Simulation summary

Formula	Space group	Case	Method	Remark	Electronic DOS in a window of about ±0.2 eV centered on the Fermi energy [states/eV per atom]
Sb1 Sn1(100) surface	P4/mmm	18.6 Å thick	PW91	doubtful	0.663
LaCuO3	R-3c	(11-20) surface, 11.0 Å film	DFT-LDA	doubtful: the cells may differ in a second way, such as a distortion that only some of them made, so their differences needn't come from the stated change	0.357